* Cl6Fr2GaIn [Fm-3m]: r2SCAN+rVV10 electron DOS effective mass 0.91 m_0, 300 K effective density of conduction-band states N_C 2.2e+19 cm^-3, energy separation between the two lowest conduction bands 3.04 eV, hole effective mass m_h* 0.73 m_0, effective hole mass for density of states calculations 3.8 m_0, effective DOS N_v (T = 300 K) 1.9e+20 cm^-3
* Bi2WO6 [C2/m]: DFT-r2SCAN electron DOS effective mass 2.9 m_0, 300 K effective density of conduction-band states N_C 1.2e+20 cm^-3, energy separation between the two lowest conduction bands 0.03 eV, hole effective mass m_h* 2.8 m_0, effective hole mass for density of states calculations 5.5 m_0, effective DOS N_v (T = 300 K) 3.2e+20 cm^-3
* Ba2FeLaO6 [Fm-3m]: r2SCAN+U electron DOS effective mass 6.7 m_0, 300 K effective density of conduction-band states N_C 4.3e+20 cm^-3, splitting between the lowest CB and the next like-spin CB 0.00 eV, hole effective mass m_h* 3.4 m_0, effective hole mass for density of states calculations 10 m_0, effective DOS N_v (T = 300 K) 8.4e+20 cm^-3
* AgMoO6Te [P-31c]: DFT-r2SCAN electron DOS effective mass 6.8 m_0, 300 K effective density of conduction-band states N_C 4.4e+20 cm^-3, splitting between the lowest CB and the next like-spin CB 0.00 eV, hole effective mass m_h* 2.3 m_0, effective hole mass for density of states calculations 4.6 m_0, effective DOS N_v (T = 300 K) 2.5e+20 cm^-3
* thiospinel CoRh2S4 [Fd-3m]: DFT-r2SCAN electron DOS effective mass 4.0 m_0, 300 K effective density of conduction-band states N_C 2e+20 cm^-3, splitting between the lowest CB and the next like-spin CB 0.00 eV, hole effective mass m_h* 0.79 m_0, effective hole mass for density of states calculations 2.6 m_0, effective DOS N_v (T = 300 K) 1.1e+20 cm^-3
* BaCaGe [Pnma]: DFT-r2SCAN electron DOS effective mass 0.38 m_0, 300 K effective density of conduction-band states N_C 5.8e+18 cm^-3, energy separation between the two lowest conduction bands 0.42 eV, hole effective mass m_h* 0.97 m_0, effective hole mass for density of states calculations 1.5 m_0, effective DOS N_v (T = 300 K) 4.5e+19 cm^-3
* TlPaOS2 [P4/mmm]: DFT-r2SCAN electron DOS effective mass 3.1 m_0, 300 K effective density of conduction-band states N_C 1.4e+20 cm^-3, energy separation between the two lowest conduction bands 0.00 eV, hole effective mass m_h* 0.68 m_0, effective hole mass for density of states calculations 2.2 m_0, effective DOS N_v (T = 300 K) 8.2e+19 cm^-3
* Cl4CsLiSr [P21/m]: r2SCAN+rVV10 electron DOS effective mass 0.46 m_0, 300 K effective density of conduction-band states N_C 7.7e+18 cm^-3, energy separation between the two lowest conduction bands 0.87 eV, hole effective mass m_h* 1.8 m_0, effective hole mass for density of states calculations 3.8 m_0, effective DOS N_v (T = 300 K) 1.9e+20 cm^-3
* α-strontium uranate: DFT-r2SCAN electron DOS effective mass 14 m_0, 300 K effective density of conduction-band states N_C 1.3e+21 cm^-3, energy separation between the two lowest conduction bands 0.12 eV, hole effective mass m_h* 1.9 m_0, effective hole mass for density of states calculations 6.4 m_0, effective DOS N_v (T = 300 K) 4e+20 cm^-3
* Cl3H2Ti [P63/mmc]: r2SCAN+U+rVV10 electron DOS effective mass 19 m_0, 300 K effective density of conduction-band states N_C 2.2e+21 cm^-3, splitting between the lowest CB and the next like-spin CB 0.00 eV, hole effective mass m_h* 2.5 m_0, effective hole mass for density of states calculations 5.9 m_0, effective DOS N_v (T = 300 K) 3.6e+20 cm^-3
* cadmium orthogermanate [Fddd]: DFT-r2SCAN electron DOS effective mass 0.24 m_0, 300 K effective density of conduction-band states N_C 3e+18 cm^-3, energy separation between the two lowest conduction bands 4.30 eV, hole effective mass m_h* 3.2 m_0, effective hole mass for density of states calculations 8.5 m_0, effective DOS N_v (T = 300 K) 6.2e+20 cm^-3
* Cs2TlRhF6 [Fm-3m]: DFT-r2SCAN electron DOS effective mass 11 m_0, 300 K effective density of conduction-band states N_C 8.9e+20 cm^-3, energy separation between the two lowest conduction bands 0.00 eV, effective hole mass for density of states calculations 49 m_0, effective DOS N_v (T = 300 K) 8.6e+21 cm^-3, energy spacing of the two uppermost valence bands 0.00 eV